First-principles data

[r2SCAN meta-GGA] ZnBeGe2N4 (Pc): net magnetization = 0.00 μ_B/atom
[r²SCAN+rVV10] GaSiSe (No. 166): E_f = -0.45 eV/atom